First-principles data

compound & space group & case & functional & remark & result \\
\hline
trigonal Ti$_{2}$SnO$_{6}$ & P$\bar{3}$1m & N$_{\mathrm{O}}$ center & HSE & - & transition level above valence band (+3/+2) 1.20 eV; transition level below conduction band (+3/+2) 2.27 eV \\
LiNiH3 & Pm-3m & (100) surface, ending in NiH2 over LiH & r²SCAN & - & work function 4.41 eV \\
molybdenite (MoS$_{2}$) & P6$_{3}$/mmc & O$_{\mathrm{i}}$ center, under the most favorable growth conditions for the defect & r2SCAN+rVV10 with HSE06 band edges & further charges may be stable & formation energy with Fermi level at valence band top (charge 0) 1.57 eV \\
hexagonal GaN & - & B$_{\mathrm{Ga}}$–F$_{\mathrm{N}}$ center & HSE & - & net spin moment (charge +2) 0 μB; net spin moment (charge 0) 0 μB \\
tetragonal CaAg$_{2}$O$_{4}$ & I4$_{1}$/a & O$_{\mathrm{i}}$ center & r2SCAN with HSE06 band edges & - & transition level above valence band (+1/0) 0.87 eV; transition level below conduction band (+1/0) 1.61 eV \\
tetragonal CsRb$_{2}$SiF$_{7}$ & P4/mbm & (100) slab, Rb termination above F, from the bulk band edges & r²SCAN & - & ionization energy 5.95 eV \\
orthorhombic Si$_{2}$(CN$_{2}$)N$_{2}$ & Aea2 & Al$_{\mathrm{Si}}$ center & r2SCAN with HSE06 band edges & further charges may be stable & transition level above valence band (0/-1) 1.35 eV; transition level below conduction band (0/-1) 4.42 eV \\
baddeleyite (ZrO$_{2}$) & - & Ta$_{\mathrm{i}}$ center & r2SCAN with HSE06 band edges & further charges may be stable & transition level above valence band (+2/+1) 3.99 eV; transition level below conduction band (+2/+1) 1.21 eV \\
tetragonal FeNi$_{2}$Rh & P4/mmm & (111) slab, FeNi$_{2}$Rh termination above FeNi$_{2}$Rh & r²SCAN & - & tensile surface stress averaged over directions 1.9 N/m \\
LaY7O12 & C2/c & interstitial La & r2SCAN with HSE06 band edges & - & transition level above valence band (0/-1) 4.92 eV; transition level below conduction band (0/-1) 0.64 eV; transition level above valence band (-1/-2) 5.13 eV; transition level below conduction band (-1/-2) 0.44 eV \\
tetragonal Al$_{2}$SbP & I$\bar{4}$2d & (101) slab, half a layer of Al termination above Sb, from the bulk band edges & HSE & - & electron affinity 3.71 eV \\
FeGe2 & I4/mcm & (101) surface, ending in Ge over Fe & r²SCAN & - & work function 4.53 eV \\
PrTi2Al20 & Fd-3m & (110) surface, ending in half a plane of TiAl over 2 Al & r²SCAN & - & outer atoms move out from slab middle (Ti) 0.00 Å; outer atoms move out from slab middle (Al) -0.39 Å \\
orthorhombic HoCuS$_{2}$ & Pnma & F$_{\mathrm{S}}$ center, 4c (0.3, 0.25, 0.26) & r2SCAN with HSE06 band edges & 4f levels left out & transition level above valence band (+1/-1) 2.31 eV; transition level below conduction band (+1/-1) 0.31 eV \\
La3Ga5SnO14 & P321 & Mg on Ga's site, site 3f at 0.76 0 0.5 & r2SCAN with HSE06 band edges & By its imaginary polar vibration the perfect crystal would distort at 0 K, and these numbers are for the undistorted form & emission width at 300 K (electron capture at charge 0) 0.64 eV \\
monoclinic FeSbSe & P2$_{1}$/c & Br$_{\mathrm{Se}}$ center, under the most favorable growth conditions for the defect & r2SCAN with HSE06 band edges & - & formation energy with Fermi level at valence band top (charge +1) 0.65 eV; formation energy with Fermi level at valence band top (charge 0) 1.29 eV; formation energy with Fermi level at valence band top (charge -1) 2.53 eV \\